Calculated properties

At the MACE-MPA-0+D3(BJ) (machine-learned potential) level, the (110) facet of c-BP (9.6-Å-thick slab) shows a surface energy of 2.22 J/m².
At the DFT (r2SCAN) level, the (101) facet of CuAl2-type CrSb₂ (space group I4/mcm) (8.5-Å-thick slab) (remark: doubtful) shows a work function of 4.40 eV.
At the DFT (r2SCAN) level, the (100) facet of Fe₆AlAsN₂ (space group I4̄2m) (10.4-Å-thick slab) shows a density of states within about 0.2 eV of the Fermi level of 0.744 states/eV per atom, a spin polarisation near the Fermi level of -41.42 % and a largest spin moment on one atom of 2.368 μB.
According to DFT (PBE), SiGeN2O (space group Cc) has a volume of 13.2 Å³ per atom.